When monoclinic InAlPSb (space group Cm) is calculated with GGA-PBEsol (remark: doubtful: it includes the strain energy of another functional's geometry), the energy of mixing from In2PSb and Al2PSb in the Cm structure is 17.35 meV/atom.